Computed values

Calculations on Ag₅Sc₄Mg (No. 123) with LDA yield a calculated energy gap of 0.0 eV.

Calculations on neutral interstitial O (Oᵢ) in SnTi₂ (No. 139) (supercell of 27 atoms) with LDA yield a density of states N(E) averaged over approximately EF ± 0.4 eV of 0.952 states/eV per atom.

Calculations on La4InGa3O12 (P-1) with SevenNet-l3i5 (machine-learned potential) yield a formation energy of -2.6 eV atom⁻¹.

With LDA, we obtain for the (010) face of IrTe₅ (No. 12) (thickness t = 10.2 Å) a calculated energy gap of 0.0 eV.

With PBEsol, we obtain for the (110) face of AlRu₂Si (No. 123) (thickness t = 6.2 Å) a specific surface energy of 2.4 J m⁻².

With MACE-MPA-0 (machine-learned potential), we obtain for the (001) face of SrSeO₄ (No. 88) (thickness t = 6.1 Å) a specific surface energy of 0.4 J m⁻².

Calculations on the (001) face of InCo₂Y (No. 51) (thickness t = 7.1 Å) with r²SCAN yield a magnetic moment per atom of 0.8 μ_B/atom.

Calculations on a neutral O interstitial in IrCo3Si2 (Pmc21) (24-atom cell) with LDA yield a density of states N(E) averaged over approximately EF ± 0.4 eV of 0.949 states/eV per atom, a spin polarization P close to the Fermi level of -15.50 %, a net μ_spin per cell of 4.786 μB and a largest local magnetic moment (spin contribution) of 0.678 μB.

Calculations on Zr₄N₅ (No. 87) with HSE06 yield a density of states N(E) averaged over approximately EF ± 0.2 eV of 0.162 states/eV per atom.

Calculations on neutral antisite Ge on the Sn sublattice (Ge_Sn) (4-fold site) in ordered Sn₁.₅GeSi₀.₅N₄ (No. 8) (28-atom cell, μi = μi(pure element)) with r²SCAN yield a formation energy E_f of -0.2 eV.

With r²SCAN, we obtain for NiCoFeMn (No. 156) a density of states N(E) averaged over approximately EF ± 0.2 eV of 0.905 states/eV per atom, a ⟨vF⟩ of 2.776 10⁵ m/s, a spin polarization P close to the Fermi level of -66.29 % and a largest local magnetic moment (spin contribution) of 3.487 μB.

With r²SCAN, we obtain for Cu₃Pt (No. 139) a density of states N(E) averaged over approximately EF ± 0.2 eV of 0.312 states/eV per atom and a ⟨vF⟩ of 7.817 10⁵ m/s.